First-principles data

Compound & Symmetry & Case & Functional & Calculated electronic band gap [eV] & lab value \\
\hline
LiIn$_5$S$_4$Se$_4$ & P-42m, #111 & - & r²SCAN & 1.60 & - \\
AuCu$_4$Ni$_2$ & P-1, #2 & - & SCAN+rVV10 & 0.00 & - \\
USb & P63/mmc & started as wurtzite & rVV10 & 0.00 & USb (NaCl type, Fm-3m): band gap 0 eV (metallic, no gap) \\
Fe$_{14}$AlGe & Cmmm, #65 & - & HSE12 & 0.00 & - \\
Fe$_2$Co$_4$Si$_3$Ge & Pmm2, #25 & - & r²SCAN & 0.00 & - \\
Sc2CuInO5 & P3m1 & - & MS2 & 0.00 & - \\
Ag$_2$SnSe$_2$Te & Cmc2$_1$, #36 & pressure: 1 GPa & HSE06 & 0.87 & - \\
MoSe2 & P-6m2 & at 4 GPa & DD-PBE0 & 1.01 & MoSe2 (layer-type, P63/mmc) at ambient pressure: band gap 1.1 eV \\
C$_2$H$_6$Cd & P2$_1$/c, #14 & pressure: 1 GPa & M08-SO & 6.81 & - \\
SnTeSe & P-3m1 & - & HSEsol & 0.00 & - \\
MgTiAu4 & Cmmm & - & r²SCAN & 0.00 & - \\
SrAg$_2$C$_2$O$_6$ & P-3, #147 & - & DD-r2SCANH & 5.55 & - \\
In$_2$Ga$_2$PSb$_3$ & P3m1, #156 & (0001) in-plane biaxial strain of -1.6% & WC & 0.00 & - \\
Ti$_3$VS$_6$ & R-3, #148 & - & mBEEF & 0.00 & V0.3333TiS2 (alloy): band gap 0 eV (a metal, no gap) \\
SrAuP & P6$_3$/mmc, #194 & - & r²SCAN & 0.00 & - \\
CuAgAs2N4 & I-4 & on the lattice of CuAgP2N4 & SOGGA & 0.50 & - \\